At the rev-vdW-DF2 level, atomic N adsorbed on Mo(110) precovered with 10.7 F per nm² (1.12 nm² cell) (remark: this method missed its lab check on clean surfaces; the layer rearranges into a higher form than its reference, and a lower one may exist; the layer has a lower arrangement that the search missed) shows a ΔE_form (ref. NH₃(g) and H₂(g)) of -0.67 eV and a change in E_ads with respect to the pristine surface (positive = less strongly bound) of 0.28 eV. At the HSE06 on r2SCAN geometries level, an O atom (bonded to 3 In and 1 Ga at 1.82 to 2.57 Å) in amorphous InGaO_x (In/Ga = 2/1) (pristine, quenched model 1) (remark: such values missed their lab check; a learned potential made the glass) shows a ¹⁷O NMR quadrupolar coupling parameter C_Q of 4.59 MHz. At the PBEsol ΔSCF on r2SCAN+rVV10 geometries level, an O atom (in O3Ru; bonded to Ru) of the adsorbed product of the step RuO4 → RuO3* + O* on adsorbate-free Pt(111) (surface coverage 0.94 nm⁻²) (remark: its lab check passed, but had no case like this; the program warned about the relaxation's electronic state; the product may have lower forms) shows a binding energy of the O 1s photoemission line (zero at the Fermi level, calibrated using one measured line) of 529.55 eV. At the r2SCAN level, F on N's site in a stack of monoclinic HfO₂(010) between TiN(001) electrodes (outermost electrode layer at interface 1, site coordinated by 5 Ti, 9.4×10¹³ cm⁻²) (remark: one site in one model) shows a distance from the F atom to its nearest bonded neighbour, Ti of 2.26 Å and a Q_Bader(F) of -0.87 e. At the RPBE level, a single Cu adatom at a close-packed step, with Sb in every second site of its edge, of Cu(100) (remark: the same calculation in r2SCAN+rVV10 missed its lab check on barriers; the adatom is metastable, as it's lower once it enters or rearranges the surface; it may sink or react before it hops; the added element's arrangement is assumed) shows a hop barrier on the terrace at the top of the step of 0.501 eV, a diffusion barrier for hopping along the lower step edge of 0.349 eV, an energy barrier for an adatom at the upper step edge to hop down to the lower terrace of 0.700 eV, an Ehrlich–Schwoebel barrier for hopping (step-descent saddle energy minus terrace saddle energy) of 0.441 eV, a step-descent barrier by exchange, from the upper step edge of 0.085 eV and an Ehrlich–Schwoebel barrier for exchange (step-descent saddle energy minus terrace saddle energy) of -0.173 eV. According to r2SCAN, an O atom (of a hydroxyl; neighbours Zn at 1.97 Å (which has 4 O), In at 2.19 Å (5 O), In at 2.43 Å (4 O); H at 0.981 Å; 0.98 Å from the defect) at interstitial H (charge -1; as a hydroxyl; nearest metals Zn at 2.4 Å, In at 2.5 Å, In at 2.5 Å, In at 2.6 Å and Ga at 2.9 Å) in InGaZnO₄ in a low-density amorphous state at 5.53 g/cm³ (remark: such values missed their lab check; a learned potential made the glass; it may ionize in a larger cell; metals trap two of the electrons, and in HSE06 such forms are almost never as stable as charge +1; the sign means little, as η is near 1) has a ¹⁷O NMR quadrupolar coupling parameter C_Q of -4.82 MHz and an asymmetry η_Q of the quadrupole coupling tensor of 0.89. At the CCSD(T)//ωB97X-D3(BJ) level, the ScCl₂ + I⁻ channel of DEA to gaseous ScCl₂I (remark: not checked against measurements) shows a thermodynamic threshold energy at 0 K of 0.99 eV. According to r2SCAN, a zinc-for-silicon substitution in hafnon (hafnium(IV) silicate) (remark: this charge state isn't settled) has a zinc Bader net charge at a total defect charge of 0 of 1.51 e. At the ωB97M-V//r2SCAN+rVV10 level, SF₆/Si(100)-(2×1) with OH and H on opposite ends of each dimer and every OH on the same side of the row (adsorbed as the whole molecule, 0.85 per square nanometre) (remark: not checked against measurements; at best metastable, as a reacted form is lower in r2SCAN+rVV10) shows an E_ad (negative values indicate attraction to the surface) of -0.26 eV. At the rev-vdW-DF2 level, the reaction cyclo[C(CHC)CH(O)CCHCHCH]* + O* → cyclo[C(CHC)CCHCHCCH(O)]* + OH* on Ru(10-15) (remark: not checked against measurements) shows a reaction energy with each species adsorbed separately of 0.50 eV. At the rev-vdW-DF2//r2SCAN+rVV10 level, the reaction O-H* + Si2Cl6 → O-Si(SiCl3)Cl2* + HCl (first ligand exchange; SiCl3 = trichlorosilyl) on hydroxylated m-HfO₂(001) with 7.6 bridging OH groups per nm² (1.06 nm² surface cell) (remark: not checked against measurements; other bonds change too) shows an overall reaction energy, from separated reactants to separated products of -1.34 eV, an E(adsorbed products) − E(separated reactants), before desorption of -1.39 eV and a ΔE_des of the gaseous product of 0.04 eV. At the DD-RSH-CAM level, Ce on Si's site in α-quartz SiO2 [P3221] (remark: less sure for a partly filled d or f shell; the carriers may be the host's own; a charge may not be stable; the host's gap may be too wide; not checked against measurements) shows a charge-state transition level (+/0) referenced to the VBM of 2.93 eV and a charge-state transition level (+/0) under the CBM of 7.99 eV. According to rev-vdW-DF2//r2SCAN+rVV10, the reaction Zn(PEt3)* + 2 F* → Zn vacancy + ZnF2(PEt3)(g) at a top Zn atom (originally bonded to 4 F and 1 O) on fluorinated w-ZnO(10-10) (11.9 F/nm²) (1.34 nm² surface cell) (remark: not checked against measurements; a state may be metastable; the surface is metastable, as it has a lower form) has a ΔE_des of the etch product of 2.55 eV. At the CCSD(T)//ωB97X-D3(BJ) level, gaseous RuO(OH) (name: hydroxooxoruthenium) (remark: not checked against measurements; a ground state's spin is unsure) shows a VIE of 8.37 eV, an adiabatic ionization potential of 8.37 eV, an EA_vert of 1.58 eV, an adiabatic electron affinity of 1.77 eV and an anion vertical detachment energy of 1.80 eV. At the ωB97M-V//ωB97X-D3(BJ) level, the gas-phase ion-pair formation e⁻ + InH(NMe2)2 → In(NMe2)2⁺ + H⁻ + e⁻ (remark: not checked against measurements; a ground state's spin is unsure) shows a thermodynamic threshold energy at 0 K of 8.63 eV. According to r2SCAN+rVV10, a surface N atom (bonded to 2 Si, and to Hf of the adsorbate; 0.4 Å below the adsorbate-free surface's top heavy atom; one of 3 alike) beside the adsorbed product of the step HfCl4 → HfCl3* + Cl* on bare β-Si3N4(0001) (coverage 0.67 per nm²) (remark: the surface is metastable, as it has a lower form; the product may have lower forms) has a length of the shortest nitrogen–silicon bond of 1.70 Å, a maximum bond distance r_max(N–Si) of 1.75 Å and an interatomic distance of the N-Hf bond (substrate to adsorbate) of 2.12 Å.